Crystal; Symmetry; System; Functional; Mean distance to the nearest neighbour [Å]; Distance between the film's outermost nuclei [Å]; Shortest distance between two atoms [Å]
Cu2ZnGeS2Se2(110) surface; Pmn21, #31; 10.0 Å thick film; r2SCAN; 2.277; 9.116; 2.210